| Formula | Case | Theory | Remark | Result |
|---|---|---|---|---|
| reaction ScCl3* + Si* → ScCl2* + SiCl* on Sc/Si-terminated ScSi(010) (axes c < a < b) | - | optB88-vdW//rev-vdW-DF2 | this method puts whole depositions too far uphill; a bond is so stretched that an adsorbate may be little more than its pieces | reaction energy (each species adsorbed separately) 1.81 eV |
| GeS2 in non-crystalline form | reaction Ge-S + NH3 → Ge-NH2 + H-S of one molecule with one Ge-S bond, at one 2.21 Å bond picked as typical, with the attacked Ge bonded to 4 S, and the leaving S to 2 Ge at an angle of 99° to the bond | r2SCAN+rVV10 | this method missed its lab check on reaction energies; a learned potential made the glass | reaction energy (from the free gas and the empty glass, negative if favourable) 0.51 eV |
| CCHCHCO* → CCHCHC* + O* on Ir(100) | - | RPBE//rev-vdW-DF2 | not checked against measurements | reaction energy (each species adsorbed separately) 0.31 eV |
| fluorinated α-Al2O3(0001) with 15.3 F/nm² | ligand transfer F* + AlCl2(CH3) → Cl* + AlFCl(CH3), which hands Cl to a top Al atom (originally bonded to 3 O and 3 F), 1.37 nm² cell | RPBE//r2SCAN+rVV10 | not checked against measurements; a surface atom is also pulled from its site; the product has a lower form | reaction energy (from the separated reactants to the separated products) 1.73 eV; desorption energy of the gaseous product 0.71 eV |
| clean (110) surface of InP | etch step *InCl + HCl(g) → *InCl-Cl + H (on 1 P), where Cl is shared with In (HCl splitting its H-Cl bond; once the site has reacted with 1 HCl), 1.47 nm² cell | r2SCAN+rVV10 | not checked against measurements; the product is barely a minimum | reaction energy (from the separated reactants to the product) -0.77 eV |
| the reaction ZrCpCl2* + AlH3Cl* → ZrHCpCl2* + AlH2Cl* on Al-terminated D023-ZrAl3(110) | - | RPBE//rev-vdW-DF2 | this method puts whole depositions too far uphill | reaction energy (each species adsorbed separately) -0.53 eV |
| reaction Hf(CH3O)(MeCp)2(CH3)(NH2)* → Hf(CH3O)(MeCp)2(CH3)* + NH2* on Hf/N-terminated HfN(100) | - | RPBE//rev-vdW-DF2 | this method puts whole depositions too far uphill | reaction energy (each species adsorbed separately) -0.13 eV |
| MgAl2O4 in non-crystalline form | reaction Al-O + HF → Al-F + H-O of one molecule with one Al-O bond, at one 1.73 Å bond picked as typical, with the attacked Al bonded to 4 O, and the leaving O to 2 Al and 2 Mg at angles of 118°, 127° and 130° to the bond | r2SCAN on r2SCAN+rVV10 geometries | the same calculation in r2SCAN+rVV10 missed its lab check on reaction energies; a learned potential made the glass; other bonds change too; the search is unsure in glasses with a metal; the molecule falls apart with no barrier; the attacked bond doesn't fully break | reaction energy (from the free gas and the empty glass, negative if favourable) -0.40 eV |
| the reaction Al(CH3)3* → Al(CH3)2* + CH3* on Al-terminated RuAl(100) precovered with 11.2 CO per nm² | 1.07 nm² cell | r2SCAN+rVV10//rev-vdW-DF2 | this method puts whole depositions too far uphill; it may split as it lands; the layer rearranges into a higher form than its reference, and a lower one may exist; an adsorbed state may be short-lived | reaction energy (each species adsorbed separately) 1.31 eV |
| clean (110) surface of InAs | etch step (*As)(*AsCl)(*Cl)2InCl → the surface without it + InCl3(g) (InCl3 leaving; once the site has reacted with 3 Cl2), 1.57 nm² cell | HSE06-D3(BJ)//r2SCAN+rVV10 | not checked against measurements | reaction energy (to the separated products) 1.65 eV |
| surface reaction Al(CH3)2Cl2* → Al(CH3)Cl2* + CH3* on θ-phase CuAl2(101) (Al/Cu termination) | - | optB88-vdW//rev-vdW-DF2 | this method puts whole depositions too far uphill | reaction energy (each species adsorbed separately) -0.32 eV |
| reaction Rh(CH3C(O)CHC(CH2)O)(acac)2* → Rh(acac)2* + CH3C(O)CHC(CH2)O* on Rh(111) precovered with 23.5 B per nm² | 1.57 nm² cell, acac: acetylacetonate | r2SCAN+rVV10//rev-vdW-DF2 | this method puts whole depositions too far uphill; the surface itself rearranges; the layer rearranges into a lower form than its reference; the layer rearranges into a higher form than its reference, and a lower one may exist; the layer has a lower arrangement that the search missed; the search may have missed a lower arrangement of the layer; the slab's lower magnetic state isn't used | reaction energy (each species adsorbed separately) -3.05 eV |
| otherwise adsorbate-free GaP(110) | reaction H* + H* → H2(g) (recombinative desorption) at two bonded surface atoms (Ga-H and P-H), 1.25 nm² cell | HSE06-D3(BJ)//r2SCAN+rVV10 | not checked against measurements; a state may be no true minimum | reaction energy (to the adsorbed products, before desorption) 0.42 eV; desorption energy of the gaseous product 0.12 eV |
| reaction Ni(Me-amd)2* + H* → Ni(Me-amd)* + HMe-amd* on Al-terminated Ni2Al3(10-11) | HMe-amd: N,N'-dimethylacetamidine, Me-amd: N,N'-dimethylacetamidinate | r2SCAN+rVV10//rev-vdW-DF2 | this method puts whole depositions too far uphill | reaction energy (each species adsorbed separately) -0.59 eV |
| fluorinated (010)-oriented beta-phase Ga2O3, fluorine areal density 11.6×10¹⁴ cm⁻² | ligand transfer F* + AlCl(CH3)2 → Cl* + AlF(CH3)2, which hands Cl to a top Ga atom (originally bonded to 3 F and 2 O), 1.37 nm² cell | ωB97M-V//r2SCAN+rVV10 | not checked against measurements; the ligand ends on another atom; the surface is metastable, as it has a lower form | reaction energy (from the most strongly bound state found to the separated products) 2.58 eV |
| amorphous SrTiO3 | reaction Sr-O + NH3 → Sr-NH2 + H-O of one molecule with one Sr-O bond, at one 2.79 Å bond picked as typical, with the attacked Sr bonded to 8 O, and the leaving O to 3 Ti and 2 Sr at angles of 75°, 83°, 88° and 161° to the bond | r2SCAN+rVV10 | this method missed its lab check on reaction energies; a learned potential made the glass; other bonds change too; the search is unsure in glasses with a metal; the attacked bond doesn't fully break | reaction energy (from the free gas and the empty glass, negative if favourable) 1.22 eV |